Simulation summary

## hexagonal La2O3 (P-3m1), Ni on La's site, net spin 2 μB at charge -1 and 1 μB at charge -2, in a metastable form at charge -2
hybrid DFT (HSE06) results
remark: it has rearranged away from the named sites; one vibration describes it poorly; the host also self-traps holes; from an extrapolated curve; such barriers missed their lab check, and real ones can be far lower
classical activation energy for hole capture at charge -2, from the CC diagram: 1.93 eV

## Rh substituting for one Ir atom at a depth of 0.3 Å in Al/Ir-terminated IrAl(110)
r²SCAN+rVV10 on rescaled rev-vdW-DF2 geometries results
remark: the same calculation in rev-vdW-DF2 missed its lab check on pure metals
energy to replace one iridium atom with rhodium using the elemental solids as reservoirs: -0.23 eV
segregation energy E_seg with respect to the same type of site at a depth of 4.4 Å (negative if this site is favoured): -0.04 eV

## amorphous Ga2O3 (a-Ga2O3), Ga atom (bonded to 5 O; 2.62 Å from the defect) at interstitial H (charge +1; as a hydroxyl; nearest metals Ga at 2.4 Å, Ga at 2.4 Å, Ga at 2.6 Å, Ga at 2.7 Å and Ga at 3.4 Å)
LAK on r²SCAN geometries results
remark: such values missed their lab check; a learned potential made the glass
⁷¹Ga C_Q: -23.5 MHz

## Si dangling bond with one back bond each to Ge, O and Si near the SiO2/Si0.5Ge0.5(001) interface (Si0.5Ge0.5 strained to Si), 0.7 Å into the Si0.5Ge0.5 from interface 2, total charge -1, reaction: Si-H + H in a bond of the channel → bare Si + H2
r²SCAN + harmonic transition-state theory results
remark: one path at one site in one model; the bonds that change differ from those named; the products have a lower arrangement; only H's modes are counted, with one too many at the saddle; no tunnelling; the same calculation in HSE06 missed its lab check
kH/kD for the reverse reaction at 125 °C: 2.0
kH/kD for the reverse reaction at 400 °C: 1.6

## GaN, vacancy–Sn complex (VN–SnGa), charge +1, spin 1/2, about C1 symmetry, nucleus: Ga with 3 N at 1.92 to 1.94 Å, 3.4 Å from the atom with the most spin
PBEsol on HSE06 geometries results
remark: the isotropic part lacks core polarization
A_iso(⁶⁹Ga): 426 MHz
⁶⁹Ga anisotropic hyperfine parameter b (A∥ = a + 2b): 25.3 MHz

## 4H-SiC, Ti–F complex (TiSi–FC), 4H polytype, charge 0, spin 1/2, on the hexagonal site of Si and the quasi-cubic site of C, about Cs symmetry, nucleus: Si with 4 C at 1.87 to 1.90 Å, 3.25 Å from the atom with the most spin, mean of 2 alike
hybrid DFT (HSE06) results
remark: the isotropic part lacks core polarization
isotropic ²⁹Si hyperfine parameter A_iso: -9.42 MHz
A_dip(²⁹Si) (A∥ = A_iso + 2A_dip): -0.66 MHz

## α-cristobalite SiO2(101) with 4.9 single silanols per nm², one impact of a neutral 50 eV Ar atom, incident along the normal, on a line that passes 0.60 Å from H 0.1 Å above the top and 1.31 Å from O 0.3 Å below the top, slab at 0 K
r²SCAN molecular dynamics results
remark: the slab is thin for this impact; one trajectory, not a mean
max. Ar depth relative to the highest host atom (positive below, negative above): 4.97 Å

## clean (111) surface of rhodium, band of the Rh-O stretch of O bonded to Mo and Rh (one mode per cell) at the reacting site after the step MoO2Cl* → MoO2* + Cl* (earlier: MoO2Cl2 dissociates at its bond to Cl), 1.0 nm² cell
rev-vdW-DF2 results
remark: not checked against measurements; the product may have lower forms
surface-normal component of the infrared intensity per cell: 4.7 km/mol

## H/Si(110) at a coverage of one H on every top-layer Si atom, etch step (*Si)(*SiH)2SiH + Cl2(g) → (*Si)(*SiH)SiHCl + *SiHCl (Cl2 breaking the Si-Si chain bond), 1.25 nm² cell
RPBE//r²SCAN+rVV10 results
remark: not checked against measurements
product energy minus the sum of the isolated reactant energies: -1.07 eV
reaction energy at the most favourable site found (product relative to separated reactants): -1.55 eV

## amorphous multicomponent oxide with In, Ga and Zn cations in a mole ratio of 1:4:1, Ga atom (bonded to 4 O at 1.82 to 1.89 Å) (the lower in coupling of 2 such), defect-free, quenched sample 3
LAK on r²SCAN geometries results
remark: such values missed their lab check; a learned potential made the glass
⁷¹Ga C_Q: -17.6 MHz

## Ba-doped polar orthorhombic Hf0.5Zr0.5O2 (Pca2₁) with Ba on 3.12% of cation sites and charge-compensating vacancies on 1.56% of O sites, clamped to the polar phase's (111) plane at +1% biaxial strain, in its own lowest orientation, one quasi-random Zr16Hf15BaO63 cell
DFT-PBEsol results
remark: not checked against measurements
shortest cell edge in the pseudocubic setting: 5.060 Å
intermediate axis length of the pseudocubic unit cell: 5.097 Å
longest pseudocubic lattice constant: 5.284 Å

## vacant O site near the interface of the HfO2/SiO2 stack on the (001) face of Si, 0.4 Å into the amorphous SiO2 from interface 3, the second interface of SiO2 with HfO2, at a site bonded to 2 Hf + 1 Si
HISS results
remark: one site in one model; a metastable level in HSE06; not converged with the cell's size; the same calculation in HSE06 missed its lab check
energy of the +2/+1 charge transition level above the valence-band maximum of silicon: 1.15 eV

## the reaction Sc(acac)3* → Sc(CH3C(O)CHC(CH2)O)(acac)2* + H* on Al/Sc-terminated Al3Sc(111) precovered with 1.5 acac per nm², 2.03 nm² cell, acac: acetylacetonate
RPBE//rev-vdW-DF2 results
remark: the barrier may be too high, as the path starts above the reactants' lowest state; the layer rearranges into a higher form than its reference, and a lower one may exist
transition-state level on the energy profile, with the gas-phase reactant as zero: 2.87 eV

## CpMo(CO)2(allyl)/N2H4 thermal ALD process for Mo on Mo(111), doses: 10 Pa for 2 s then 100 Pa for 10 s, with 5 s purges
a mean-field microkinetic model on optB88-vdW//rev-vdW-DF2 (worse than guessing on published processes) results
remark: this model missed its lab check; the precursor already loosens a ligand as it lands; the model has no sink for the precursor's carbon, so any that stays limits growth; saturation is unsure, as dense layers rebuild the surface; no growth of Mo, with solid MoC favoured; that may be false, as this functional puts deposition too far uphill
net Mo gain per ALD cycle at a substrate temperature of 300 °C: 0.00 atoms/nm²
net Mo gain per ALD cycle at a substrate temperature of 400 °C: 0.00 atoms/nm²

## gas-phase dissociation Ge(OEt)2 → Ge(OEt) + OEt
CCSD(T)//ωB97X-D3(BJ) results
remark: not checked against measurements; a structure keeps a stray imaginary mode
0 K bond dissociation energy: 4.04 eV

## transfer of one H atom from adsorbed cyclo[C(CH2CH3)CH2CH2CH2CH] to the surface, giving cyclo[C(CH2CH3)CH2CH2CHCH]*, on the aluminum-terminated (100) facet of NiAl
r²SCAN+rVV10//rev-vdW-DF2 results
remark: not checked against measurements
ΔEr (each adsorbed species calculated separately): -0.41 eV